Calculated properties

Q: What does r2SCAN+rVV10 give for a neutral Sb-site vacancy in NaSbTe₂ (No. 166) (Sb-rich limit)?
A: The E_f is 2.24 eV.

Task: estimate the r2SCAN+U result for a neutral O-site vacancy in La₃O₇W (No. 11) (O-rich limit).
Answer: E_f 5.12 eV

Q: What does PBEsol give for a neutral Cu vacancy in Ta5CuAu4 (Cmmm) (Cu-rich)?
A: The E_f is 1.85 eV.

Q: What does r2SCAN+U give for a neutral O-site vacancy in Al₄FeLiO₈ (No. 216) (O-rich limit)?
A: The E_f is 4.84 eV.

Task: estimate the r2SCAN result for a neutral La-site vacancy in LaPtSi (No. 109) (La-rich limit).
Answer: E_f 4.64 eV

Q: What does r2SCAN give for a neutral Fe-site vacancy in CuFeRh₂ (No. 225) (Fe-rich limit)?
A: The E_f is 2.57 eV.

Task: estimate the r2SCAN+U result for a neutral O-site vacancy in Al₆BaMg₆O₂₀Ti₂ (No. 148) (O-rich limit).
Answer: E_f 6.93 eV

Q: What does r2SCAN give for a neutral C-site vacancy in C₂MgNb₄ (No. 194) (C-rich limit)?
A: The E_f is 3.21 eV.